ordered Zn0.25Cd0.75Se (space group I-42m) by PBE+D3(BJ) => lattice constant a 6.397 Å, lattice constant c 9.165 Å, density 6.363 g/cm³, mean distance to the nearest neighbour 2.621 Å, shortest distance from Zn to its first shell of neighbours 2.560 Å, longest distance from Zn to its first shell of neighbours 2.560 Å